First-principles data

When GeCl₂ in C2/c is calculated with rev-vdW-DF2, the volume is 28 Å³ per atom.

We ran Boltzmann equation in PET-MAD, on a structure that the potential relaxed and DFT didn't on HfTaN3 in Pmm2 (temperature: 300) and found that its mean lattice thermal conductivity at 300 K by the Boltzmann equation in a learned potential is 34.03 W/(m K), its lattice thermal conductivity in its best direction at 300 K by the Boltzmann equation in a learned potential is 49.31 W/(m K), its lattice thermal conductivity in its worst direction at 300 K by the Boltzmann equation in a learned potential is 16.92 W/(m K), its ratio of the best direction's lattice thermal conductivity to the worst's at 300 K by the Boltzmann equation in a learned potential is 2.91, its mean lattice thermal conductivity with one isotope of each element at 300 K by the Boltzmann equation in a learned potential is 34.31 W/(m K) and its mean width of the phonons, as a share of their frequency, at 300 K by the Boltzmann equation in a learned potential is 1.2 %.

When LiCN in Pnma is calculated with HSE06 hybrid DFT, the theoretical least direct gap is 7.32 eV.

When Cs₂RbAlF₆ in Fm-3m is calculated with r2SCAN meta-GGA, the volume is 18 Å³ per atom.

We ran r2SCAN meta-GGA on Hf2SiAs3 in P-4m2 and found that its spin polarisation of the current, negative for the minority spin is 0.0 %.

When Fr₃BiBr₆ in P4₂/m is calculated with r2SCAN meta-GGA, the electronic permittivity is 3.46.

We ran r2SCAN meta-GGA on CuNbN₂ in R-3m (remark: without LO-TO splitting) and found that its highest zone-center phonon is 777 cm⁻¹.

We ran r2SCAN meta-GGA on IrPS in Pmn2₁ and found that its Debye mean of the sound speeds is 3.99 km/s, its highest sound speed in any direction is 7.12 km/s, its lowest sound speed in any direction is 2.89 km/s, its acoustic impedance of a polycrystal is 56.6 MRayl and its least lattice thermal conductivity at 300 K by Cahill's model is 1.03 W/(m K).